Calculated properties

CrAlH6 in R-3 / r²SCAN / enthalpy of formation: 0.03 eV per atom
monoclinic ordered Cs<sub>1.5</sub>Rb<sub>0.5</sub>AuP in No. 6 / r²SCAN / hole effective mass m<sub>h</sub>* harmonically averaged over directions: 1.016 mₑ
orthorhombic ZnFe<sub>3</sub> in No. 65 / HSE06 / D(E) averaged from about 0.4 eV below to about 0.4 eV above E<sub>F</sub>: 0.429 states/eV per atom / electron spin polarization in an energy window around E<sub>F</sub>: -51.53 % / maximum site-projected spin moment: 3.024 μB
trigonal ordered GaP<sub>0.75</sub>As<sub>0.25</sub> in No. 156, -1% equibiaxial strain in (11-20) / LDA / computed bandgap energy: 0.85 eV [experimental value: GaP0.75As0.25 (alloy, F-43m): band gap 2.12 eV (300 K, indirect, single-crystal epitaxial film, optical measurement)]
Pd5Ag4 in I4/mmm / r²SCAN / lattice parameter a: 8.497 Å / c-axis length: 3.953 Å / density: 11.21 g/cm^3 / mean distance to the closest neighbouring atom: 2.799 Å / mean Pd–neighbor distance (12 nearest neighbors): 2.813 Å
LuZnGa3 in I4mm / PET-OMAD-S (machine-learned potential) / V/N: 17.9 Å³ per atom
cubic PtCuTiMg in No. 216 / OFR2 / D(E) averaged from about 0.2 eV below to about 0.2 eV above E<sub>F</sub>: 0.760 states/eV per atom / mean Fermi velocity ⟨v<sub>F</sub>⟩: 3.328 10⁵ m/s
Ti3Al in Pm-3m, on the lattice of Ti3In / LDA / D(E) averaged from about 0.2 eV below to about 0.2 eV above E<sub>F</sub>: 1.028 states/eV per atom
trigonal Mg<sub>2</sub>SCl<sub>2</sub> in No. 164 / r²SCAN+rVV10 / computed direct band gap: 5.029 eV
tetragonal ordered Cd<sub>0.8</sub>Hg<sub>0.2</sub>Se<sub>0.2</sub>Te<sub>0.8</sub> in No. 119 / Stillinger-Weber (force field) (remark: without LO-TO splitting) / ω<sub>max</sub>(Γ): 237 1/cm
rhombohedral ordered Sc<sub>0.2</sub>Ga<sub>0.4</sub>Al<sub>0.4</sub>N in No. 160, +0.5% equibiaxial strain in (0001) / PET-OMat-S (machine-learned potential) / E<sub>strain</sub>: 0.680 meV atom⁻¹ / mean biaxial stress (tension positive): 1.847 GPa
rhombohedral GaNiZnBa in No. 160 / HSE06 / frequency of the lowest Γ-point optical mode (negative values denote imaginary frequencies): 50.98 1/cm
tetragonal Ga<sub>2</sub>AgZr in No. 123, at a pressure of 1.5 GPa / GGA-PBEsol / V/N: 16.9 Å³ per atom
cubic Sr<sub>2</sub>Si, +0.8% equibiaxial strain in (001) / vdW-DF-cx / E<sub>strain</sub>: 1.034 meV atom⁻¹ / mean biaxial stress (tension positive): 0.575 GPa
monoclinic SO<sub>3</sub> in No. 14, +3% biaxial strain parallel to (010), zero out-of-plane strain / r²SCAN+D3(BJ) / computed bandgap energy: 6.22 eV
ramsdellite TiO<sub>2</sub>, +1.2% equibiaxial strain in (100) / r²SCAN (remark: without LO-TO splitting) / ω<sub>max</sub>(Γ): 853 1/cm [experimental value: unstrained TiO2 (rutile, P42/mnm): highest zone-centre phonon 24.78 THz (B2g mode, Raman scattering)]
Mn2FeAl3 in P4/mmm, +6.75% shear strain between [001] and [110] / optB86b-vdW / D(E) averaged from about 0.2 eV below to about 0.2 eV above E<sub>F</sub>: 0.725 states/eV per atom / electron spin polarization in an energy window around E<sub>F</sub>: -44.38 % / maximum site-projected spin moment: 1.999 μB
trigonal Zr<sub>2</sub>Hf<sub>2</sub>C in No. 164 / HSEsol / computed bandgap energy: 0.00 eV
monoclinic In<sub>3</sub>ZrHf<sub>2</sub>Mg<sub>6</sub> in No. 12, at a pressure of 2 GPa / GGA-PBEsol / V/N: 20.2 Å³ per atom
hexagonal ordered Mg<sub>2</sub>PdSn<sub>0.5</sub>Ge<sub>0.5</sub> in No. 187 / GGA-PBEsol / single-crystal elastic constant C33: 135.1 GPa / single-crystal elastic constant C44: 32.30 GPa / Voigt-Reuss-Hill Poisson ratio ν<sub>VRH</sub>: 0.296 / longitudinal wave velocity of the polycrystalline aggregate: 4.854 km/s / polycrystalline transverse sound velocity: 2.613 km/s / Debye temperature derived from elastic moduli: 327.6 K
rhombohedral HfSc<sub>2</sub>N<sub>2</sub> in No. 166 / HSE06+D3(BJ) / enthalpy of formation: -1.73 eV per atom
cubic GaNiPtHf in No. 216 / r²SCAN / density: 13.68 g/cm^3 / mean distance to the closest neighbouring atom: 2.705 Å / lattice parameter a: 6.247 Å / Ga-site bond length averaged over the 8 nearest neighbours: 2.705 Å
orthorhombic ordered Sc<sub>0.25</sub>Ga<sub>0.25</sub>Al<sub>0.5</sub>N in No. 65, +0.75% uniaxial deformation along [100] / B1WC / computed bandgap energy: 3.37 eV
Pb4SSe2Te in P4/mmm, +0.5% biaxial strain in the (001) plane / HSE06 / computed direct band gap: 0.602 eV